DFT results

[DD-r2SCAN] cubic diamond (carbon), Ir on a lattice site, total spin moment of 1 μB in the 0 charge state and 0 μB in the -1 charge state (remark: such values missed their lab check): luminescence band width at 0 K for capture of an electron by the defect with charge 0 = 0.20 eV, PL band width W(0 K) for hole capture by the -1 state = 0.17 eV
[rev-vdW-DF2] bare (10-10) facet of AlN, band of the antisymmetric C-H stretch of CH3 bonded to N (mixed with the C-H stretch of CH3 bonded to N; the 3rd highest in wavenumber of 3 such; 2 modes per cell) at the reacting site after the step Hf(NMe2)4 → Hf(NMe2)3* + NMe2*, lateral cell size 0.9 nm² (remark: not checked against measurements; the product may have lower forms): integrated IR absorption intensity per cell, polarised along the surface normal = 31 km/mol
[DFT-r2SCAN] Sb at the Σ7 (21-30)[0001] symmetric tilt grain boundary in hcp Ru, one solute atom per 0.61 nm² (remark: only its sign was checked against measurements; the host has moments that may be an artifact): effect of solute on work of separation, per solute atom, Rice-Wang (positive = cohesion-enhancing, negative = embrittling), ground-state solute site on either fracture surface = -2.07 eV, ΔW_sep (solute at its lowest-energy fracture-surface site) = -0.54 J m⁻²
[HSE06 on r2SCAN geometries] amorphous In-Ga-Zn oxide (In:Ga:Zn = 1:4:1), Ga atom (bonded to 5 O; to 4 O without the defect; 2.54 Å from the defect) (the higher in coupling of 2 such) at interstitial H (charge -1; as a hydroxyl; nearest metals Ga at 2.4 Å, Zn at 2.4 Å, Ga at 2.5 Å, Ga at 2.5 Å and In at 2.8 Å) (remark: such values missed their lab check; a learned potential made the glass; metals trap two of the electrons, and in HSE06 such forms are almost never as stable as charge +1): ⁷¹Ga C_Q = 26.7 MHz
[HISS] hexagonal La2O3 [P-3m1], Ge on La's site, net spin 1 μB at charge 0 and 0 μB at charge -1, in a metastable form at charge 0 (remark: one charge is never the lowest (negative U); the host also self-traps holes; such values missed their lab check): PL band width W(0 K) for hole capture by the -1 state = 0.53 eV
[ωB97M-V//r2SCAN+rVV10] GaN(0001), with OH on three in four of the top Ga atoms and H2O on the rest, reaction O-H* + Si2Cl6 → O-Si(SiCl3)Cl2* + HCl (first ligand exchange; SiCl3 = trichlorosilyl), 1.05 nm² slab cell (remark: r2SCAN+rVV10 missed its lab check on barriers; a more strongly bound state lies off this path; other bonds change too; the polar slab has an unscreened field): forward reaction barrier from the adsorbed state = 0.57 eV
[optB88-vdW//rev-vdW-DF2] dissociation of Ru(cyclo[CH2CHCHCHCHCH])(C6H6)* into Ru(C6H6)* and cyclo[CH2CHCHCHCHCH]* on Al/Ru-terminated RuAl(110) (remark: the same calculation in rev-vdW-DF2 missed its lab check; an adsorbate's ring lies on the surface, and has nearly left its metal): E_TS − E_IS, with the adsorbed reactant as initial state = 0.39 eV
[DFT-PBEsol] a single Ni adatom on monolayer MoSe2 (remark: the same calculation in r2SCAN+rVV10 missed its lab check on metal adatoms): energy change on adsorbing an isolated atom on the surface (negative if bound) = -3.594 eV